First-principles data

Y2BiS2 (I4/mmm) by r²SCAN => formation enthalpy -1.54 eV per atom
RbHgTlCl6 (P312) by r²SCAN+SOC (remark: doubtful) => hole eff. mass (directional harmonic avg.) 4.379 m_e
UO2H2 (R-3m) by LDA => conduction-band effective mass 2.45 m_e
PbSnCdTe3 (Imm2) by GGA-PBEsol => volume 30.2 Å^3/atom
Co2Pd2GeSi (P4mm) by HSE (remark: doubtful) => lowest zone-center optical phonon frequency (negative if imaginary) -246.9 cm-1
PuRh2 (Fd-3m) by PBEsol+SOC => magnetization M 1.44 μB/atom
Lu2S3 (R-3m), (0001) biaxial strain, ε = +1% by r²SCAN+D3(BJ) => hole eff. mass (directional harmonic avg.) 0.811 m_e, ΔE vs. the undeformed cell 1.615 meV atom⁻¹, ⟨σ_∥⟩ (tension positive) 1.307 GPa
Co3Si (Pm-3m), without spin polarization by r²SCAN => volume 10.1 Å^3/atom